{"compound": "ScNiB4", "space_group": "Pbam, #55", "system": "r2SCAN structure, axes c < a < b", "method": "HSE06 + Boltzmann transport with a constant mean free path", "remark": "the same calculation in r2SCAN missed its lab check; the mean Hall coefficient's sign depends on the scattering that is assumed; so anisotropic that a polycrystal's value can lie far from the mean", "ordinary weak-field Hall coefficient at 295 K (negative if electron-like) (field along a) [×10⁻¹⁰ m³/C]": -4.22, "ordinary weak-field Hall coefficient at 295 K (negative if electron-like) (field along b) [×10⁻¹⁰ m³/C]": -4.04, "ordinary weak-field Hall coefficient at 295 K (negative if electron-like) (field along c) [×10⁻¹⁰ m³/C]": 1.35, "ordinary weak-field Hall coefficient at 295 K (negative if electron-like) (averaged over directions) [×10⁻¹⁰ m³/C]": -2.30}
{"compound": "GaP (gallium phosphide)", "space_group": "F-43m, #216", "system": "Mn substituting for Ga at the (110) antiphase boundary, after sliding sideways from the ideal structure, charge -1, relative to its site in the bulk", "method": "r2SCAN (VASP)", "remark": "not checked against measurements; the reference site may not be converged", "site energy (0.9 Å from the fault's middle, beside 3 P and 1 Ga) [eV]": 0.479, "site energy (2.9 Å from the fault's middle, beside 4 P) [eV]": -0.125, "site energy (4.9 Å from the fault's middle, beside 4 P) [eV]": 0.016, "site energy (6.8 Å from the fault's middle, beside 4 P) [eV]": -0.054}
{"compound": "otherwise clean Si(001)-2×1", "system": "band of the bend of SiH bonded to Ge and two Si (2 modes per cell) at the reacting site before the step H* + H* → H2(g) (at the two atoms of one dimer (Si-H and Ge-H)), 2.4 nm² cell", "method": "DFT-PBEsol", "harmonic wavenumber (intensity-weighted mean) [cm-1]": 588}
{"compound": "the gas-phase reaction Pt(MeCp)(CH3)3 → Pt(MeCp)(CH3)2 + CH3", "method": "r2SCAN+rVV10//PBE0-D3(BJ)", "remark": "not checked against measurements", "reaction enthalpy at 298 K [kJ/mol]": 203.2}